DFT results

ZrCaO$_3$ (space group P4mm, tetragonal) / AM05 (remark: doubtful) / m$_h$* (harmonic average over directions): 1.624 m₀
CsI (space group Fm-3m) / GGA-PBEsol / m$_h$* (harmonic average over directions): 1.129 m₀
ZnLa$_2$SiO$_6$ (space group P4/mmm, tetragonal) / GGA-PBEsol (remark: doubtful) / m$_h$* (harmonic average over directions): 0.652 m₀
Sn$_2$CdMgO$_6$ (space group R3, rhombohedral), uniaxial strain ∥ [0001]: +1.5% / r²SCAN / m$_h$* (harmonic average over directions): 2.216 m₀ / strain energy: 1.222 meV/atom / uniaxial tensile stress (negative in compression): 2.461 GPa